Q: What does PBEsol ΔSCF on r2SCAN+rVV10 geometries give for a C atom (in a molecule with no bond to the surface; bonded to 2 O and C) of intact adsorbed acetic acid on hydroxylated α-Al2O3(0001), with 15.3 bridging OH per nm² (coverage 0.73 per nm²) (remark: less sure, as electrons probably drifted into a level that the hole pulls down)?
A: The C 1s XPS binding energy referred to the vacuum level of the surface before adsorption and calibrated to a single measured peak is 293.48 eV.

Task: estimate the HSE06 on r2SCAN geometries result for an O atom (bonded to 3 In and 1 Zn; 3.98 Å from the defect) at an O vacancy (charge +2; the missing O was bonded to 3 In and 1 Ga; nearest metals In at 2.2 Å, In at 2.3 Å, In at 2.4 Å, Ga at 2.4 Å and In at 3.1 Å) in amorphous In-Ga-Zn oxide (In:Ga:Zn = 4:1:1) (remark: such values missed their lab check; a learned potential made the glass).
Answer: ¹⁷O QCC (C_Q) 1.35 MHz

Q: What does RPBE give for a single Mo adatom on Cu(111) with Ag in a quarter of its top layer (remark: the same calculation in r2SCAN+rVV10 missed its lab check on metal adatoms; the added element's arrangement is assumed)?
A: The Ead, free-atom reference (negative for exothermic adsorption) is -2.212 eV.

Task: estimate the scalar-relativistic MP2 result for an isolated pair of neutral C and Si atoms (lowest electronic state found, relative to the separate atoms) (remark: not checked against measurements).
Answer: E_int at R = 0.3 Å 918.7 eV, E_int at R = 0.35 Å 639.8 eV, E_int at R = 0.4 Å 453.9 eV, E_int at R = 0.45 Å 328.1 eV, E_int at R = 0.5 Å 241.9 eV and E_int at R = 0.6 Å 139.3 eV